Computed values

| Compound | System | Functional | Remark | Quadrupole coupling C_Q of ¹⁷O [MHz] | Field-gradient asymmetry η |
|---|---|---|---|---|---|
| gallium zinc oxide (amorphous, 1 Ga per 5 Zn) | O atom (bonded to 1 Ga and 3 Zn; 2.63 Å from the defect) at an O vacancy holding one H (charge -1; as H on metal; the missing O was bonded to 5 Zn; nearest metals Zn at 2.0 Å, Zn at 2.0 Å, Zn at 2.2 Å, Zn at 2.4 Å and Zn at 2.5 Å) | r2SCAN meta-GGA | such values missed their lab check; a learned potential made the glass; it may ionize in a larger cell; metals trap two of the electrons, and in HSE06 such forms are almost never as stable as charge +1 | -3.06 | 0.42 |